DFT results

When the reaction O-H* + HfCp(OMe)3 → O-Hf(C5H5)(OMe)2* + MeOH (HfCp(OMe)3 = (cyclopentadienyl)trimethoxohafnium) at a full inhibitor layer of aniline (bound by aniline + OH* → C6H6N* + H2O; 4.2 per nm²), less one molecule per cell, on amorphous HfO2 with 6.7 OH per nm² (1.19 nm² cell, gas at 10 Pa) is calculated with transition-state theory on optB88-vdW//r²SCAN+rVV10 (remark: not checked against measurements; from a constrained structure, not a true saddle; one patch of a glass that a learned potential made; the top may be a constrained point on the way into the layer; with estimated vibrations), the lg(r_net / s⁻¹) per site, competing pathways excluded, T = 150 °C is 0.8, the lg(r_net / s⁻¹) per site, competing pathways excluded, T = 250 °C is -1.2 and the lg(r_net / s⁻¹) per site, competing pathways excluded, T = 350 °C is -2.6. When the reaction [C4H7O2]* + HfCl4 → Cl* + [C4H7O2]HfCl3* at a full inhibitor layer of butanoic acid (bound by nPrCOOH → C4H7O2* + ½ H2; 6.1 per nm²) on bare (111) face of copper (1.48 nm² cell, gas at 10 Pa) is calculated with transition-state theory on r²SCAN+rVV10 (remark: not checked against measurements; from a constrained structure, not a true saddle; the product can fall back, so it assumes a further step that takes 1 s; the top may be a constrained point on the way into the layer; with estimated vibrations), the lg(r_net / s⁻¹) per site, competing pathways excluded, T = 150 °C is -13.5, the lg(r_net / s⁻¹) per site, competing pathways excluded, T = 250 °C is -13.1 and the lg(r_net / s⁻¹) per site, competing pathways excluded, T = 350 °C is -13.1.